Cu7Zn5 in Cm by r2SCAN => mean Bader charge on copper atoms -0.10 e, mean Bader charge on zinc atoms 0.14 e